{"formula": "Cs₃H₂I₃", "sg": "P1̄", "xc": "r2SCAN+rVV10", "m_e* (26° from [11̄1]) [m_0]": 0.36, "m_e* (30° from [111̄]) [m_0]": 0.53, "m_e* (20° from [111]) [m_0]": 0.57}
{"formula": "Sn₂P₅O₁₅", "sg": "Pc", "xc": "r2SCAN", "electron effective mass in a direction tilted 3 degrees from the a axis [m_0]": 10, "electron effective mass at 3° from the normal to the ab plane [m_0]": 48}
{"formula": "CuSbS₃", "sg": "R3̄", "xc": "r2SCAN+rVV10", "m_e* in the ab plane [m_0]": 0.11, "conduction-band effective mass along c [m_0]": 0.33}
{"formula": "YSc₃S₆", "sg": "P2₁/m", "xc": "r2SCAN", "effective mass of electrons along the crystallographic b axis [m_0]": 0.49, "electron effective mass at 13° from the normal to the ab plane [m_0]": 1.3, "electron effective mass in a direction tilted 13 degrees from the a axis [m_0]": 1.9}
{"formula": "MnVF6", "sg": "P-1", "xc": "r2SCAN+U", "electron effective mass in a direction tilted 19 degrees from the a axis [m_0]": 3.8, "m_e* (11° from [101̄]) [m_0]": 7.5, "effective electron mass at 4° to the b* axis [m_0]": 20}
{"formula": "RbKSiSeS₂", "sg": "C2/m", "xc": "r2SCAN+rVV10", "m_e* (21° from [101]) [m_0]": 0.64, "effective mass of electrons along the crystallographic b axis [m_0]": 0.70, "m_e* along [101̄] [m_0]": 2.6}
{"formula": "Cs₂K₂Au₂O", "sg": "C2/m", "xc": "r2SCAN", "electron effective mass at 20° from the c axis [m_0]": 0.37, "m_e* (20° from [101]) [m_0]": 0.47, "effective mass of electrons along the crystallographic b axis [m_0]": 0.64}
{"formula": "HoNbO4", "sg": "C2/c", "xc": "r2SCAN", "electron effective mass at 8° from the c axis [m_0]": 1.2, "m_e* (8° from a*) [m_0]": 2.0, "effective mass of electrons along the crystallographic b axis [m_0]": 5.1}